surface step chd* → cyclo[CH2CHCHCHCHCH]* + H* on the Ru(0001) surface carrying 11.8 preadsorbed F per nm², 1.02 nm² cell, chd: 1,3-cyclohexadiene by harmonic transition-state theory on r2SCAN+rVV10//rev-vdW-DF2 (remark: the same calculation in rev-vdW-DF2 missed its lab check on clean surfaces' barriers; the barrier may be too low, as DFT didn't follow the whole path; any barrier to entering the layer is left out; may be too fast, as any rise to the separated fragments isn't counted) → base-10 logarithm of the reaction probability per incident gas molecule at 300 °C, if not blocked by the layer 0.0
the reaction Rh(acac)(cod)* → Rh(cyclo[CH2CH2CHCHCH2CHCHCH])(acac)* + H* on Rh(211) precovered with 11.2 H per nm², 1.78 nm² cell, acac: acetylacetonate, cod: 1,5-cyclooctadiene by harmonic transition-state theory on rev-vdW-DF2 (remark: this method missed its lab check on clean surfaces' barriers; any barrier to entering the layer is left out; may be too fast, as any rise to the separated fragments isn't counted) → base-10 logarithm of the reaction probability per incident gas molecule at 300 °C, if not blocked by the layer 0.0
reaction MoH2Cp2* → MoH2(cyclo[CCHCHCHCH])(Cp)* + H* on Mo(321) precovered with 10.8 O per nm², 1.67 nm² cell by harmonic transition-state theory on r2SCAN+rVV10//rev-vdW-DF2 (remark: the same calculation in rev-vdW-DF2 missed its lab check on clean surfaces' barriers; the barrier may be too low, as DFT didn't follow the whole path; the path may rise further; only an estimate, as no saddle converged; may be too fast, as any rise to the separated fragments isn't counted) → base-10 logarithm of the reaction probability per incident gas molecule at 300 °C, if not blocked by the layer 0.0